At the DFT (r2SCAN) level, a Ga atom (with a share of the trapped electrons; neighbours O at 1.88, 1.92 and 1.93 Å; nearest metal Zn at 2.35 Å; 3.33 Å from the defect) at interstitial H (charge -1; as a hydroxyl; nearest metals Ga at 2.4 Å, Zn at 2.4 Å, Ga at 2.7 Å, Ga at 2.9 Å and Ga at 2.9 Å) in amorphous Ga-Zn oxide (Ga:Zn = 2:1) (remark: a learned potential made the glass; metals trap two of the electrons, and in HSE06 such forms are almost never as stable as charge +1; includes a lasting rearrangement of the glass) shows a gain of s electrons in the atom's sphere (relative to the same atom without the defect) of 0.15. According to DFT (r2SCAN), a Ga atom (with a share of the trapped electrons; neighbours O at 1.89, 1.94 and 1.95 Å; nearest metal Ga at 2.49 Å; 1.63 Å from the defect) at an O vacancy holding one H (charge -1; as H on metal; the missing O was bonded to 3 Ga; nearest metals Ga at 1.6 Å, Ga at 1.6 Å, Ga at 2.1 Å, Ga at 3.3 Å and Ga at 3.4 Å) in glassy Ga₂O₃ (remark: a learned potential made the glass; metals trap two of the electrons, and in HSE06 such forms are almost never as stable as charge +1) has a gain of s electrons in the atom's sphere (relative to the same atom without the defect) of 0.11. At the DFT (r2SCAN) level, a Ga atom (with a share of the trapped electrons; neighbours O at 1.83, 1.91 and 1.93 Å; nearest metal In at 2.75 Å; 2.83 Å from the defect) at interstitial H (charge -1; as a hydroxyl; nearest metals In at 2.6 Å, Ga at 2.8 Å, Ga at 2.8 Å, In at 2.9 Å and Ga at 3.0 Å) in amorphous oxide of In and Ga in the atomic ratio 3:1 (remark: a learned potential made the glass; it may ionize in a larger cell; metals trap two of the electrons, and in HSE06 such forms are almost never as stable as charge +1) shows a gain of s electrons in the atom's sphere (relative to the same atom without the defect) of 0.07. At the DFT (r2SCAN) level, a Ga atom (with a share of the trapped electrons; neighbours O at 1.83, 1.84 and 1.91 Å; nearest metal Ga at 2.45 Å; 1.44 Å from the defect) at an O vacancy (charge 0; the missing O was bonded to 1 In and 2 Ga; nearest metals Ga at 1.4 Å, Ga at 1.5 Å, In at 2.3 Å, In at 3.3 Å and In at 3.7 Å) in amorphous InGaZnO4 (cooled at 270 K/ps) (remark: a learned potential made the glass; includes a lasting rearrangement of the glass) shows a gain of s electrons in the atom's sphere (relative to the same atom without the defect) of 0.06. At the DFT (r2SCAN) level, an In atom (with a share of the trapped electrons; neighbours O at 2.14, 2.20 and 2.23 Å; nearest metal Ga at 2.60 Å; 2.33 Å from the defect) at an O vacancy holding one H (charge -1; as H on metal; the missing O was bonded to 1 In, 1 Ga and 1 Zn; nearest metals Zn at 1.8 Å, In at 2.3 Å, Ga at 2.8 Å, Zn at 3.2 Å and Ga at 3.5 Å) in amorphous In-Ga-Zn-O (In:Ga:Zn = 1:3:2) (remark: a learned potential made the glass; metals trap two of the electrons, and in HSE06 such forms are almost never as stable as charge +1; includes a lasting rearrangement of the glass) shows a gain of s electrons in the atom's sphere (relative to the same atom without the defect) of 0.18. At the DFT (r2SCAN) level, a Zn atom (with a share of the trapped electrons; neighbours O at 1.97, 2.02 and 2.18 Å; nearest metal Zn at 2.45 Å; 1.6 Å from the defect) at an O vacancy holding one H (charge -1; as H on metal; the missing O was bonded to 1 Ga and 3 Zn; nearest metals Zn at 1.5 Å, Zn at 1.6 Å, Zn at 1.8 Å, Zn at 2.0 Å and Zn at 3.3 Å) in amorphous oxide of Ga and Zn in the atomic ratio 1:2 (remark: a learned potential made the glass; metals trap two of the electrons, and in HSE06 such forms are almost never as stable as charge +1) shows a gain of s electrons in the atom's sphere (relative to the same atom without the defect) of 0.11. According to DFT (r2SCAN), a Ga atom (with a share of the trapped electrons; neighbours O at 1.80, 1.88 and 1.91 Å; nearest metal In at 2.87 Å; 1.67 Å from the defect) at an O vacancy (charge 0; the missing O was bonded to 2 In, 1 Ga and 1 Zn; nearest metals Ga at 1.7 Å, In at 2.1 Å, In at 2.4 Å, Zn at 2.7 Å and Zn at 2.9 Å) in amorphous In-Ga-Zn oxide (In:Ga:Zn = 2:1:3) (remark: a learned potential made the glass; it may ionize in a larger cell) has a gain of s electrons in the atom's sphere (relative to the same atom without the defect) of 0.09. According to DFT (r2SCAN), an In atom (with a share of the trapped electrons; neighbours O at 2.17, 2.18, 2.23, 2.27 and 2.60 Å; nearest metal Ga at 2.61 Å; 3.3 Å from the defect) at interstitial H (charge -1; as a hydroxyl; nearest metals Ga at 2.3 Å, In at 2.6 Å, In at 2.7 Å, Ga at 2.7 Å and In at 2.9 Å) in amorphous In-Ga-Zn-O (In:Ga:Zn = 2:2:1) (remark: a learned potential made the glass; the structure isn't a minimum in HSE06; metals trap two of the electrons, and in HSE06 such forms are almost never as stable as charge +1) has a gain of s electrons in the atom's sphere (relative to the same atom without the defect) of 0.09. According to DFT (r2SCAN), an In atom (with a share of the trapped electrons; neighbours O at 2.17, 2.18, 2.18 and 2.28 Å; nearest metal Zn at 2.86 Å; 1.93 Å from the defect) at an O vacancy (charge 0; the missing O was bonded to 2 In and 2 Zn; nearest metals Zn at 1.6 Å, Zn at 1.8 Å, In at 1.9 Å, In at 2.8 Å and Zn at 2.9 Å) in amorphous In-Zn oxide (In:Zn = 1:3) (remark: a learned potential made the glass) has a gain of s electrons in the atom's sphere (relative to the same atom without the defect) of 0.07. According to DFT (r2SCAN), a Ga atom (with a share of the trapped electrons; neighbours O at 1.91, 1.94, 2.05 and 2.14 Å; nearest metal In at 2.64 Å; 1.76 Å from the defect) at an O vacancy (charge 0; the missing O was bonded to 1 In and 2 Ga; nearest metals In at 1.5 Å, Ga at 1.8 Å, Ga at 2.5 Å, Ga at 3.4 Å and Ga at 3.7 Å) in amorphous oxide of In and Ga in the atomic ratio 1:5 (remark: a learned potential made the glass) has a gain of s electrons in the atom's sphere (relative to the same atom without the defect) of 0.09. According to DFT (r2SCAN), an In atom (with a share of the trapped electrons; neighbours O at 2.13, 2.13 and 2.26 Å; nearest metal Zn at 2.71 Å; 2.75 Å from the defect) at interstitial H (charge -1; as a hydroxyl; nearest metals In at 2.5 Å, In at 2.6 Å, In at 2.8 Å, Zn at 2.8 Å and Ga at 3.0 Å) in amorphous In-Ga-Zn-O (In:Ga:Zn = 1:1:2) (remark: a learned potential made the glass; metals trap two of the electrons, and in HSE06 such forms are almost never as stable as charge +1; includes a lasting rearrangement of the glass) has a gain of s electrons in the atom's sphere (relative to the same atom without the defect) of 0.21. According to DFT (r2SCAN), a Zn atom (with a share of the trapped electrons; neighbours O at 1.99, 2.05, 2.15 and 2.20 Å; nearest metal Ga at 2.40 Å; 3.17 Å from the defect) at an O vacancy holding one H (charge -1; as H on metal; the missing O was bonded to 3 Ga; nearest metals Ga at 1.8 Å, Ga at 2.2 Å, Ga at 2.4 Å, Ga at 2.8 Å and Zn at 3.2 Å) in amorphous In-Ga-Zn-O (In:Ga:Zn = 1:4:1) (remark: a learned potential made the glass; it may ionize in a larger cell; metals trap two of the electrons, and in HSE06 such forms are almost never as stable as charge +1) has a gain of s electrons in the atom's sphere (relative to the same atom without the defect) of 0.05.